Calculated properties

Within hybrid DFT (HSE06), Ru<sub>2</sub>CuAl<sub>3</sub> (Cmmm, orthorhombic) (at 2.5 gigapascals) is found to have a calculated bandgap energy of 0.0 eV.